Calculated properties

W2S3Se (space group R3m, no. 160) by r²SCAN → computed E_g 0.44 eV